Computed values

formula	space group	system	theory	remark	result
Ni2Ta3	I4/mmm	-	DFT (r2SCAN)	-	a 3.154 Å; c-axis lattice parameter 15.13 Å
V5RuGe2	P-4m2	Cu substituting for Ru, 1 in 4	DFT (r2SCAN)	-	a 4.704 Å; c-axis lattice parameter 4.763 Å; average bond length at the dopant site (14 nearest neighbors) 2.758 Å; ΔV/V (per-atom volumes) 0.043 %
Fe2MnNi2Pt	Pm	-	DFT-PBEsol	-	a 4.403 Å; cell length b 2.630 Å; c-axis lattice parameter 6.230 Å; β angle of the conventional unit cell 91.45 degrees
Sn3AsTe2	I4/mmm	-	DFT (r2SCAN)	-	a 4.330 Å; c-axis lattice parameter 18.76 Å; ρ_calc 6.481 g/cm³; average nearest-neighbor distance 2.946 Å; min. internuclear distance 2.818 Å
CoFe4Ni2Pt	Pmm2	Cr substituting for Fe (next to 4 Co, 4 Fe, 2 Ni and 2 Pt), 1 out of 16	DFT (r2SCAN)	doubtful: the cells may differ in a second way, such as a distortion that only some of them made, so their differences needn't come from the stated change	a 3.509 Å; cell length b 3.745 Å; c-axis lattice parameter 7.330 Å; average bond length at the dopant site (12 nearest neighbors) 2.583 Å; ΔV/V (per-atom volumes) 0.273 %
Ag4ScY	P4/mmm	Hf substituting for Y, 1 out of 4	DFT (r2SCAN)	-	a 3.604 Å; c-axis lattice parameter 9.020 Å; average bond length at the dopant site (10 nearest neighbors) 2.956 Å; ΔV/V (per-atom volumes) -1.842 %
BiSb5Sc8	I-4	Sn substituting for Sb (site 1 of 2), 1 out of 10	DFT (r2SCAN)	-	a 8.754 Å; c-axis lattice parameter 8.697 Å; average bond length at the dopant site (8 nearest neighbors) 3.013 Å; ΔV/V (per-atom volumes) 0.166 %
MgO2Sn	Fmm2	Na substituting for Mg (site 1 of 2), with 8.33% sodium	r2SCAN+D3(BJ)	-	a 5.416 Å; cell length b 16.19 Å; c-axis lattice parameter 9.221 Å; average bond length at the dopant site (4 nearest neighbors) 2.231 Å; ΔV/V (per-atom volumes) 1.092 %
β-PbO2	P42/mnm	Lu substituting for Pb, 12.5% Lu	DFT (r2SCAN)	-	a 4.985 Å; c-axis lattice parameter 3.412 Å; average bond length at the dopant site (6 nearest neighbors) 2.192 Å; ΔV/V (per-atom volumes) 0.227 %
F4OV2	C2/c	-	DFT (r2SCAN)	-	a 12.61 Å; cell length b 4.823 Å; c-axis lattice parameter 5.526 Å; ρ_calc 3.953 g/cm³; average nearest-neighbor distance 1.892 Å; β angle of the conventional unit cell 104.3 degrees
Ge4Hf2Ta3	P2_1/c	Sb substituting for Ge (next to 1 Ge, 4 Hf and 4 Ta), 1 out of 16	DFT (r2SCAN)	-	a 7.005 Å; cell length b 6.952 Å; c-axis lattice parameter 6.869 Å; average bond length at the dopant site (9 nearest neighbors) 2.857 Å; ΔV/V (per-atom volumes) 1.352 %
Al3PtRu2	Cmmm	Cd substituting for Al (14-fold site), 1 out of 12	DFT (r2SCAN)	-	a 4.219 Å; cell length b 12.66 Å; c-axis lattice parameter 3.089 Å; average bond length at the dopant site (14 nearest neighbors) 2.821 Å; ΔV/V (per-atom volumes) 2.055 %
YMoN3	Cmcm	S substituting for N (3-fold site), 8.33% S	DFT (r2SCAN)	-	a 3.535 Å; cell length b 13.64 Å; c-axis lattice parameter 5.978 Å; average bond length at the dopant site (2 nearest neighbors) 2.273 Å; ΔV/V (per-atom volumes) 6.487 %
TiNbWAl5	P4/mmm	Ga substituting for Al (next to 6 Al, 2 Nb, 2 Ti and 2 W), 1 in 20	DFT (r2SCAN)	-	a 3.916 Å; c-axis lattice parameter 8.226 Å; average bond length at the dopant site (12 nearest neighbors) 2.817 Å; ΔV/V (per-atom volumes) -0.124 %
Cd3HgS3Se	R3m	Al substituting for Hg, 1 out of 4	DFT (r2SCAN)	-	a 4.209 Å; c-axis lattice parameter 41.11 Å; average bond length at the dopant site (4 nearest neighbors) 2.335 Å; ΔV/V (per-atom volumes) -0.685 %
CdKNaPbS4	C2	-	DFT (r2SCAN)	-	a 10.02 Å; cell length b 8.784 Å; c-axis lattice parameter 7.080 Å; ρ_calc 3.847 g/cm³; average nearest-neighbor distance 2.629 Å; average distance d_avg from Pb to the 4 nearest atoms 2.495 Å